Simulation summary

Sb4Te3 (R-3m) / r2SCAN+rVV10 / bulk modulus: 34 GPa
ordered Sc0.8In0.2N (R-3m, no. 166) / DFT (r2SCAN) / volume: 11.6 Å³ per atom
BaZnTi2N4 (R3, no. 146) / DFT (r2SCAN) / volume: 16.7 Å³ per atom
BiPd2ZrS6 (P2_1/c, no. 14), nonmagnetic calculation / r2SCAN+rVV10 / calculated band gap: 0.37 eV
FeCrTe5 (Pnnm, no. 58) / r2SCAN+rVV10 / energy of formation: -0.18 eV per atom
MgTiTeO6 (P312, no. 149) / r2SCAN+U / bulk modulus: 130 GPa
Zn2ZrS4 (R-3m, no. 166) / r2SCAN+rVV10 / net moment: 0.00 μB per atom
YCrNbO6 (P2_1/c, no. 14) / r2SCAN+U / volume: 11.4 Å³ per atom
FeCo2Pt3 (Cmmm, no. 65), double counting: fixed, bands: pbesol, kelvin: 600 / PBEsol+DMFT at 600 K with a fixed double counting / magnetic ions' share of the states at the poorer edge of the gap by DMFT, taken as 0 if there is no gap or a wide band sets it: 0.00 % / mean lasting moment of the Fe atoms by DMFT: 2.75 μB
Ni2MnO4 (Imma) / r2SCAN+U / bulk modulus: 144 GPa
Mg2Ta8VBe36C28 (P4/mmm, no. 123) / DFT (r2SCAN) / energy of formation: -0.34 eV per atom
GaV2O5 (C2/c, no. 15) / r2SCAN+U / energy of formation: -2.29 eV per atom
V3SiO6 (I41/amd) / r2SCAN+U / largest altermagnetic splitting: 0.03 eV / mean altermagnetic splitting: 0.003 eV / lead of the best altermagnetic order over the best other: 3.4 meV per magnetic atom
GaTi2SiN5 (C2/c, no. 15) / DFT (r2SCAN) / volume: 10.5 Å³ per atom
SrSnN2 (R-3m, no. 166) / the relaxation of a second structure type (r2SCAN) / calculated functional's gap in the chalcopyrite form: 1.59 eV
Cs12GaGe4NbS18 (Cm) / r2SCAN+rVV10 / energy of formation: -1.22 eV per atom